Computed values

compound, symmetry, expt., theory, remark, formation energy [eV/atom]
IrHf, #123, IrHf (phase not stated): formation enthalpy -196.1 kJ/mol (crystal structure not reported), r2SCAN-L, -, -0.9
Cu2PdLa, #160, -, AM05, -, -0.3
Ti2P2TeSe, #44, -, DFT (PBEsol), -, -0.9
BaSrCaAs2, Cmc21, -, DFT (PBEsol), -, -1.1
Cu2Ag2Al, I4/mmm, -, LDA+SOC, doubtful: it includes the strain energy of another functional's geometry, -0.1
HfAuGa, F-43m, -, r2SCAN meta-GGA, -, -0.6
Ag2PdF3Br, Amm2, -, vdW-DF-cx, -, -0.8
LaBaN4, #5, -, HSE06 hybrid DFT, doubtful: it includes the strain energy of another functional's geometry, -0.6
ZnIrNb, #63, -, DFT-LDA, -, -0.4
Li3As, Fm-3m, "Li3As (P63/mmc): formation enthalpy -340 kJ/mol, or -0.881 eV/atom", DFT (PBEsol), -, -0.7
Ca2SeF2, #139, -, DFT-LDA, -, -3.4
AlLa2Te, #63, -, DFT (PBEsol), -, -0.9